According to Boltzmann transport at a constant relaxation time (r2SCAN's bands fitted to HSE06's, with spin-orbit coupling), Cu3Au3Ta2Te8 [R3m] (temperature: 600, bands: hse06, doping: 19) has a Seebeck coefficient at 600 K and a hole concentration of 10¹⁹ cm⁻³ in the constant relaxation time approximation of 354 μV K⁻¹, a hole conductivity effective mass at 600 K and a carrier concentration of 10¹⁹ cm⁻³ of 0.52 m₀, a Nv*K* (p-type, 10¹⁹ cm⁻³, 600 K) of 1.9, a p-type PF_max (600 K, τ = 10 fs) of 18.2 μW/(cm K²), a p-type PF_max (best axis, 600 K, τ = 10 fs) of 20.0 μW/(cm K²) and a peak σS² along the most favourable axis relative to σS² along the least favourable axis at equal p-type doping (600 K) of 1.4.